DFT results

Sc2Ni2O7 in Fd-3m, free carriers (electrons)
functional: HSE06 + SOC
Seebeck coefficient at 900 K (doping 1e+18 per cm³): -692 μV/K
Seebeck coefficient at 900 K (doping 1e+19 per cm³): -494 μV/K
Seebeck coefficient at 900 K (doping 1e+20 per cm³): -299 μV/K
Seebeck coefficient at 900 K (doping 1e+21 per cm³): -129 μV/K

Ba2TbSbO6 in Fm-3m, holes
functional: r2SCAN + SOC
Seebeck coefficient at 900 K (doping 1e+18 per cm³): 849 μV/K
Seebeck coefficient at 900 K (doping 1e+19 per cm³): 651 μV/K
Seebeck coefficient at 900 K (doping 1e+20 per cm³): 452 μV/K
Seebeck coefficient at 900 K (doping 1e+21 per cm³): 254 μV/K

Ba3CoC3N3 in P63/m, holes
functional: r2SCAN + SOC
remark: The undoped crystal's own electrons and holes change the coefficient by 10 μV/K or more up to 10¹⁸ per cm³ at 600 K and up to 10¹⁹ at 900 K, and the second set's often at heavier doping and lower temperature too. Those values hang on the gap, and on giving electrons and holes the same relaxation time. r2SCAN usually makes a gap too narrow. HSE06 gives these bands a gap of 1.18 eV
Seebeck coefficient at 900 K (doping 1e+18 per cm³): 32 μV/K
Seebeck coefficient at 900 K (doping 1e+19 per cm³): 451 μV/K
Seebeck coefficient at 900 K (doping 1e+20 per cm³): 357 μV/K
Seebeck coefficient at 900 K (doping 1e+21 per cm³): 156 μV/K

coloradoite (HgTe), holes
functional: r2SCAN + SOC
remark: The undoped crystal's own electrons and holes change the coefficient by 10 μV/K or more up to 10¹⁹ per cm³ at 300 K, up to 10¹⁹ at 600 K and up to 10²⁰ at 900 K, and the second set's often at heavier doping and lower temperature too. Those values, of which some even have their sign reversed, hang on the gap, and on giving electrons and holes the same relaxation time. r2SCAN can close a real gap. HSE06 gives these bands no gap
Seebeck coefficient at 900 K (doping 1e+18 per cm³): -34 μV/K
Seebeck coefficient at 900 K (doping 1e+19 per cm³): 6 μV/K
Seebeck coefficient at 900 K (doping 1e+20 per cm³): 158 μV/K
Seebeck coefficient at 900 K (doping 1e+21 per cm³): 81 μV/K

AlSiO3 in P-31m, free carriers (electrons)
functional: r2SCAN + SOC
Seebeck coefficient at 900 K (doping 1e+18 per cm³): -889 μV/K
Seebeck coefficient at 900 K (doping 1e+19 per cm³): -690 μV/K
Seebeck coefficient at 900 K (doping 1e+20 per cm³): -492 μV/K
Seebeck coefficient at 900 K (doping 1e+21 per cm³): -294 μV/K

Rb3IO5 in Cmcm, holes
functional: r2SCAN + SOC
remark: The holes are so heavy that they may hop rather than move in bands, which the calculation assumes
Seebeck coefficient at 900 K (doping 1e+18 per cm³): 839 μV/K
Seebeck coefficient at 900 K (doping 1e+19 per cm³): 641 μV/K
Seebeck coefficient at 900 K (doping 1e+20 per cm³): 442 μV/K
Seebeck coefficient at 900 K (doping 1e+21 per cm³): 242 μV/K

CsS3 in P-1, holes
functional: HSE06 + SOC
Seebeck coefficient at 900 K (doping 1e+18 per cm³): 723 μV/K
Seebeck coefficient at 900 K (doping 1e+19 per cm³): 524 μV/K
Seebeck coefficient at 900 K (doping 1e+20 per cm³): 326 μV/K
Seebeck coefficient at 900 K (doping 1e+21 per cm³): 130 μV/K

Ba3As2O8 in R-3m, holes
functional: r2SCAN + SOC
Seebeck coefficient at 900 K (doping 1e+18 per cm³): 848 μV/K
Seebeck coefficient at 900 K (doping 1e+19 per cm³): 650 μV/K
Seebeck coefficient at 900 K (doping 1e+20 per cm³): 452 μV/K
Seebeck coefficient at 900 K (doping 1e+21 per cm³): 255 μV/K